Computed values

| compound | system | functional | remark | result |
|---|---|---|---|---|
| low-density amorphous structure of InGaZnO4 at 5.24 grams per cubic centimetre | Zn atom (bonded to 4 O at 1.94 to 2.06 Å) (the higher in coupling of 2 such), defect-free, quenched sample 4 | r2SCAN | such values missed their lab check; a learned potential made the glass | ⁶⁷Zn NQCC (C_Q) 22.9 MHz; asymmetry ηQ of the quadrupole coupling tensor 0.42 |
| H-terminated Si(001)-(2×1) under −3.0% biaxial strain | reaction SiH2(g) + H* → SiH3* (insertion in a surface bond) at a surface Si atom, 2.22 nm² cell | r2SCAN+rVV10 | - | Si–Si distance for the bond formed in the reaction, in the product 2.34 Å; d(Si-H) of the new bond, product 1.49 Å |
| gas-phase ion-pair dissociation e⁻ + TaF2(NH2) → TaF(NH2)⁺ + F⁻ + e⁻ | - | r2SCAN-D4//ωB97X-D3(BJ) | not checked against measurements; a ground state's spin is unsure | thermodynamic threshold energy at 0 K 10.35 eV |
| TS2 for Sc–O cleavage in ScF2(H2O)-OSc(OH)2(H2O) (Sc2O3 cluster model) by F⁻ in water | 3 further explicit waters, etchant at 1 mol/L, a path on which the metal first binds the new group; at this point: Sc-O breaks | B3LYP-D4/C-PCM | - | Sc-O bond distance (bond to the leaving group) 3.278 Å; magnitude of the imaginary vibrational frequency 88 1/cm |
| amorphous HfO2 with 6.7 OH per nm² | reaction O-H* + MoF6 → O-MoF5* + HF (with that O pulled off the surface), 1.19 nm² cell, gas at 10 Pa | transition-state theory on rev-vdW-DF2//r2SCAN+rVV10 | this method missed its lab check on sticking probabilities; a higher saddle may lie on the way; a lower path may exist; includes a rearrangement of the surface; one patch of a glass that a learned potential made; other bonds change too; with estimated vibrations | Arrhenius activation energy Ea with the adsorbed state as initial state, T = 250 °C 0.82 eV; decadic logarithm of the rate coefficient in s⁻¹ for reaction out of the adsorbed state at 250 °C 4.4 |
| the reaction ZnCl* → Zn* + Cl* on Ru(0001) | - | RPBE//rev-vdW-DF2 | - | intrinsic activation energy of the surface step, from the adsorbed reactant 0.35 eV |
| the reaction Mo(CH2CHCH2)Cp(CO)2(g) + 5/2 N2H4(g) → Mo(s) + CH2CCH2(g) + 5 HCN(g) + 2 CO(g) + 11/2 H2(g) | - | CCSD(T) with measured sublimation enthalpies | - | ΔHr at 298 K 5.34 eV |
| ZnO (P63mc) with Si on 6.25% of the Zn sites (2.6×10²¹ cm⁻³) | periodic array of neutral dopants, at the undoped r2SCAN lattice, no spin-orbit coupling | LAK on r2SCAN geometries | the same calculation in HSE06 missed its lab check; the Fermi level is uncertain | EF relative to the VB edge 3.432 eV; doping-induced increase in optical bandgap 2.313 eV |
| L12 Al3Zr | - | r2SCAN + SOC | not checked against measurements | ballistic conductance per unit area across the (001) plane 0.771 ×10¹⁵ S/m²; ballistic conductance per unit area across the (110) plane 0.768 ×10¹⁵ S/m²; ballistic conductance per unit area across the (111) plane 0.761 ×10¹⁵ S/m²; ballistic conductance per area, mean over all planes 0.770 ×10¹⁵ S/m² |
| two-atom system of uncharged Fe and Pd in free space | lowest electronic state found, head-on collision, by centre-of-mass energy | scalar-relativistic CCSD(T) | not checked against measurements | r_min at 100 eV 1.031 Å; r_min at 300 eV 0.811 Å; r_min at 1000 eV 0.603 Å; r_min at 3000 eV 0.4269 Å |
| O-adsorbed Si-terminated CoSi2(100) surface of the fluorite phase, 1 O atom per cell | 113 Å² surface cell | PBEsol + Boltzmann transport | the same calculation in r2SCAN missed its lab check on pure metals; the bare face reconstructs in this cell | non-specularity 1 − p of electron scattering (0 if specular) 0.643; resistivity increase due to surface scattering times film thickness, per surface, for thick films 10.63 μΩ cm nm; effective diffuse-scattering area per defect 0.8 Å²; resistivity-thickness product increment from surface defects, per unit areal density (1 nm⁻²), referenced to the clean surface 0.14 μΩ cm nm |
| elementary step NH3* → NH2* + H* on the N-terminated (10-11) surface of ε-phase TaN | - | RPBE//rev-vdW-DF2 | - | intrinsic activation energy of the surface step, from the adsorbed reactant 0.94 eV; transition-state energy referenced to the vapour-phase reactant -0.28 eV |
| gas-phase MoOBr3 fragmenting into MoBr3 and atomic oxygen | - | PBE0-D3(BJ)//ωB97X-D3(BJ) | not checked against measurements | bond dissociation energy D_0 5.88 eV |
| bare Cu(111) | ordered monolayer of the amine C6H7N (R-NH2 → RNH2*, R = phenyl), 4.55 molecules per nm², 2 per cell | rev-vdW-DF2 | this kind of calculation missed its lab check; such tilts were far too large; not every molecule is bonded to the surface | average tail tilt angle from the surface normal 42 ° |
| alpha-cristobalite SiO2 (101) surface carrying 4.9 × 10¹⁴ single silanols/cm² | band of the twist of SiH2 bonded to two O (one mode per cell) at the reacting site after the step O-SiH3* + H2O → O-SiH2(OH)* + H2 (earlier: SiH3(NiPr2) binds at O-H and loses NiPr2 as HNiPr2), 1.6 nm² cell | rev-vdW-DF2 | such values missed their lab check in r2SCAN+rVV10; the product may have lower forms | harmonic vibrational frequency 748 1/cm |
| gas-phase HfBr4 fragmenting into HfBr3 and atomic bromine | - | PBE0-D3(BJ)//ωB97X-D3(BJ) | not checked against measurements | bond dissociation energy D_0 4.51 eV |
| gas-phase dissociative ionization e⁻ + BHMeCl → BHMe⁺ + Cl + 2 e⁻ | - | B2GP-PLYP-D3(BJ)//ωB97X-D3(BJ) | not checked against measurements | thermodynamic threshold energy at 0 K 12.22 eV |
| aqueous cleavage of the Ge-H bond of GeH(GeH3)2-H (a cluster model of germanium) by HO2⁻ (keeping its O-O bond) | 3 further explicit waters, etchant at 1 mol/L, direct path with no adduct | LC-ωPBE-D3(BJ)/SMD//B3LYP-D4 | this method missed its lab check; ωB97M-V's barriers for Ge and SiGe are far above those from measured etch rates | Δ‡G at 25 °C (greatest increase from the reactants or any preceding local minimum) 136.8 kJ/mol; log10 of the Eyring rate constant per bond (s⁻¹) at 25 °C and 1 M etchant -11.2 |
| Si–Si oxidation by HO2⁻(aq) in silicon modeled as the SiHF2-SiH3 cluster | 3 further explicit waters, etchant at 1 mol/L, multistep oxidation | ωB97M-V/SMD//B3LYP-D4 | this method missed its lab check; the vibrations don't confirm a saddle | Gibbs energy of the third transition state relative to the separated reactants (Si-O forms and Si-O breaks, 25 °C) 13.2 kJ/mol |
| H⁺ fragment ion production via e⁻ + SnHCl → SnCl + H⁺ + 2e⁻ in the gas phase | - | ωB97M-V//ωB97X-D3(BJ) | not checked against measurements | thermodynamic threshold energy at 0 K 15.96 eV |
| gaseous RuCpMe⁺ | doublet, cation of: (cyclopentadienyl)(methyl)ruthenium | ωB97X-D3(BJ) | - | center-to-ligand d_min(Ru–C) 1.984 Å; longest center-to-ligand Ru–C distance 2.310 Å; C–Ru–Cp(centroid) 127 ° |
| bare TiN(100) surface | reaction WCl5 → WCl4* + Cl* at a full inhibitor layer of bis(dimethylamino)dimethylsilane (bound by SiMe2(NMe2)2 → SiC4H12N* + C2H6N*; 1.1 per nm²), less one molecule per cell,, 1.78 nm² cell | r2SCAN+rVV10 | not checked against measurements; its electronic state is in doubt | ETS relative to the separated reactants -5.16 eV; energy barrier with respect to the adsorbed state 0.93 eV; transition-state destabilization by the inhibitor (positive if raised), inhibited minus uninhibited surface at their respective best sites -0.27 eV; reaction energy before product desorption, relative to the separated reactants -6.11 eV |
| fluorinated wurtzite ZnO(10-10) with 11.9 F/nm² | reaction Zn(OiPr)* + F* + iPrOH(g) → Zn(OiPr)2* + HF(g) at a top Zn atom (originally bonded to 4 F and 1 O), 1.34 nm² cell | HSE06-D3(BJ)//r2SCAN+rVV10 | not checked against measurements; the surface is metastable, as it has a lower form | reaction energy of ligand uptake -0.03 eV |
| [1-10] asymmetric tilt boundary Σ3(22-1)/(001) in BCC Ta | - | r2SCAN + Landauer transport | this method missed its lab check; may not be converged | ASR (area-specific resistance) 0.549 fΩ m²; average electron reflection coefficient, incident from the (22-1) grain 47.8 %; average electron reflection coefficient, incident from the (001) grain 49.9 %; conductance per area from the Landauer formula 0.8897 ×10¹⁵ S/m² |
| gaseous IF2⁻ | singlet, anion of: iodine difluoride | ωB97X-D3(BJ) | - | harmonic vibrational frequency of mode 1 of 4 (ascending order) 192 1/cm; harmonic vibrational frequency of mode 2 of 4 (ascending order) 192 1/cm; harmonic vibrational frequency of mode 3 of 4 (ascending order) 408 1/cm; harmonic vibrational frequency of mode 4 of 4 (ascending order) 446 1/cm |
| gas-phase reaction [GaCl2(NEt2)]2 → 2 GaCl2(NEt2) | - | a collision-limit estimate on ωB97M-V//PBE0-D3(BJ) | not checked against measurements | common logarithm of an upper bound on the high-pressure-limit rate constant in s⁻¹ at 200 °C -5.4; common logarithm of an upper bound on the high-pressure-limit rate constant in s⁻¹ at 300 °C -0.9; common logarithm of an upper bound on the high-pressure-limit rate constant in s⁻¹ at 400 °C 2.3 |
| one H2 molecule on free-standing monolayer h-BN with a ten-atom hole (two fused rings) whose 8 rim atoms each carry one H | the relaxed defect's two sides differ, and one is called the upper, at the transition state for passing through | HSE06-D3(BJ) on r2SCAN+rVV10 geometries | - | calculated electronic bandgap at the Gamma point (periodic sheet, 94 atoms) 5.61 eV |
| loss of one H atom from adsorbed OOH to the Rh(111) surface, leaving O2* and H* | - | optB88-vdW//rev-vdW-DF2 | not checked against measurements; a bond is so stretched that an adsorbate may be little more than its pieces | reaction energy for separately adsorbed reactants and products -0.38 eV |
| gas-phase reaction Hf(nPr)Cl3 → HfCl3 + nPr | - | a collision-limit estimate on CCSD(T)//PBE0-D3(BJ) | not checked against measurements | common logarithm of an upper bound on the high-pressure-limit rate constant in s⁻¹ at 200 °C -14.5; common logarithm of an upper bound on the high-pressure-limit rate constant in s⁻¹ at 300 °C -8.6; common logarithm of an upper bound on the high-pressure-limit rate constant in s⁻¹ at 400 °C -4.4 |
| two-atom system of uncharged Ar and Ga in free space | lowest electronic state found | scalar-relativistic r2SCAN | - | energy of the highest occupied orbital at an internuclear distance of 0.2 Å -4.08 eV; energy of the highest occupied orbital at an internuclear distance of 0.25 Å -4.43 eV; energy of the highest occupied orbital at an internuclear distance of 0.3 Å -4.41 eV; energy of the highest occupied orbital at an internuclear distance of 0.35 Å -4.97 eV; energy of the highest occupied orbital at an internuclear distance of 0.4 Å -4.19 eV; energy of the highest occupied orbital at an internuclear distance of 0.45 Å -3.18 eV |
| gas-phase ion-pair formation e⁻ + GaMe(vinyl) → GaMe⁺ + C2H3⁻ + e⁻ | - | PBE0-D3(BJ)//ωB97X-D3(BJ) | not checked against measurements | thermodynamic threshold energy at 0 K 8.98 eV |
| OH-terminated amorphous TiO2 (4.1 OH nm⁻²) | HfCl4 adsorbed on a full inhibitor layer of (dimethylamino)trimethylsilane (bound by SiMe3(NMe2) + H* → SiC3H9* + C2H7N; 3.4 per nm²), 1.46 nm² cell, gas at 10 Pa | transition-state theory on ωB97M-V//r2SCAN+rVV10 | not checked against measurements; it binds more strongly between the inhibitors; one patch of a glass that a learned potential made; rates may be too high at low temperature; with estimated vibrations | log10 of the equilibrium site occupancy (fraction of sites) by the intact molecule at 250 °C, neglecting reactions -8.7 |